formula, space group, case, functional, remark, result
Si4C3Sn, "P3m1, #156", -, LDA, -, average DOS within approximately ±0.4 eV of the Fermi level 0.276 states/eV per atom
NiTi, P21/m, under -1.5% of biaxial strain in the (010) plane, PBEsol, -, average DOS within approximately ±0.4 eV of the Fermi level 0.958 states/eV per atom
Sn2Ge3CSi4, Cm, -, PBEsol, -, average DOS within approximately ±0.4 eV of the Fermi level 0.117 states/eV per atom
ScTaH2, Pmmm, "Bi substituting for Sc, under -0.75% of biaxial strain in the (001) plane ({001} on the underlying tetragonal axes), 12.5% Bi", PBE, -, average DOS within approximately ±0.4 eV of the Fermi level 0.404 states/eV per atom
HfNb2CN2, "P-3m1, #164", -, PBEsol, -, average DOS within approximately ±0.4 eV of the Fermi level 0.360 states/eV per atom
TaMo3S5Se3, "Pm, #6", -, vdW-DF-cx, -, average DOS within approximately ±0.4 eV of the Fermi level 0.234 states/eV per atom
NbW2MoSi8, "Cmmm, #65", -, PBE, -, average DOS within approximately ±0.4 eV of the Fermi level 0.231 states/eV per atom
β-Ag2Te, -, "neutral V_Ag defect (10-fold site), 24-atom cell", PBEsol, doubtful, average DOS within approximately ±0.4 eV of the Fermi level 0.205 states/eV per atom
Hf2TiZr3N4, "Cm, #8", -, PW91, -, average DOS within approximately ±0.4 eV of the Fermi level 0.586 states/eV per atom; ΔH_mix relative to Hf3Zr3N4 (Cm) and Ti3Zr3N4 (Cm) -8.189 meV atom⁻¹
MoNbS2Se2, "P3m1, #156", -, GFN1-xTB (tight binding), -, average DOS within approximately ±0.4 eV of the Fermi level 0.523 states/eV per atom
CsCl-type RuAl, -, -, MS2, -, average DOS within approximately ±0.4 eV of the Fermi level 0.716 states/eV per atom
GePb2, I-4m2, -, PBEsol, -, average DOS within approximately ±0.4 eV of the Fermi level 0.277 states/eV per atom
Janus PtSSe, "P3m1, #156", "neutral S_Se defect, 27-atom cell", GFN1-xTB (tight binding), -, average DOS within approximately ±0.4 eV of the Fermi level 0.261 states/eV per atom
TaNb2N3, "Cm, #8", "C_N defect (next to 3 Nb and 3 Ta), 1 in 18", PBEsol, doubtful, average DOS within approximately ±0.4 eV of the Fermi level 0.175 states/eV per atom
PtPdSi2, "Pmn21, #31", "(100) facet, 5.3 Å film", vdW-DF-cx, -, average DOS within approximately ±0.4 eV of the Fermi level 0.433 states/eV per atom
Ge2InSbTe5, "P3m1, #156", "B_Ge defect (site 1 of 2), 1 in 8", rVV10, -, average DOS within approximately ±0.4 eV of the Fermi level 0.333 states/eV per atom
LaRu2Si2, "I4/mmm, #139", "Ge_Si defect, 1 in 10", PBEsol, -, average DOS within approximately ±0.4 eV of the Fermi level 0.485 states/eV per atom
ordered PbGe2.5Si2.5, "P3m1, #156", "neutral H_i defect, 36-atom cell", r²SCAN, -, average DOS within approximately ±0.4 eV of the Fermi level 0.120 states/eV per atom
Co4HfZrSi4, "P4/mmm, #123", "Ge_Si defect (site 2 of 2), 12.5% Ge", r²SCAN, -, average DOS within approximately ±0.4 eV of the Fermi level 0.505 states/eV per atom
WTiSe2Te2, "P-6m2, #187", -, rev-vdW-DF2, -, average DOS within approximately ±0.4 eV of the Fermi level 0.487 states/eV per atom
BaSrNb2O6, "P4/mmm, #123", "neutral V_O defect (site 3 of 3), 30-atom cell", PBE, -, average DOS within approximately ±0.4 eV of the Fermi level 0.282 states/eV per atom
Pt3NiSiGe3, Pm, "Pd substituting for Pt (next to 4 Ge, 4 Pt and 2 Si), 16.7% Pd", PBE, -, average DOS within approximately ±0.4 eV of the Fermi level 0.319 states/eV per atom
CrMoN2, P3m1, "neutral N vacancy (site 1 of 4), 32-atom cell", PBE, -, average DOS within approximately ±0.4 eV of the Fermi level 0.552 states/eV per atom
Na4PdAu3Pb4, "C222, #21", -, PBE, -, average DOS within approximately ±0.4 eV of the Fermi level 0.300 states/eV per atom